Compound, Case, Method, Remark, "ΔΦ_Bn (mean of top and bottom interfaces, up minus down polarization) [eV]"
"shorted FeCAP made of (001)-oriented Pca21 Hf0.5Zr0.5O2 and (100)-oriented, oxygen-terminated IrO2 electrodes", "8 cation planes thick, ordered alloy, rutile IrO2 strained to fit the film, abrupt single-domain model, polarization counted from cubic fluorite, with 1/2 O removed for each outermost cation at its top interface", TASK on r2SCAN+rVV10 geometries, not checked against measurements; an electrode reconstructed, 0.85